Compound & Case & Functional & Remark & Result \\
\hline
SiO2 on Si(001) under 1.5% biaxial tension & Si atom (bonded to 4 O at 1.60 to 1.62 Å; 6.0 Å into the amorphous SiO2 from the interface) in a stack & HSE06 ΔSCF & atoms' shifts narrowly missed their lab check; one small model of the interface; the frozen core made Si's shifts 12% too large in test molecules; includes this model's interface dipole & silicon 2p binding energy minus its average over the interior of the Si layer 4.06 eV \\
c-silicon & Al_Si-Al_Si, charge 0, atom: Si with 3 Si at 2.34 to 2.37 Å and 1 Al at 2.39 Å, 2.4 Å from the defect & HSE06 ΔSCF on r²SCAN geometries & such values missed their lab check; one k-point can split like atoms by about 0.3 eV; the frozen core may make Si's shifts 10 to 20% too large & Si 2p core-level binding energy shift from the defect-free crystal -0.41 eV \\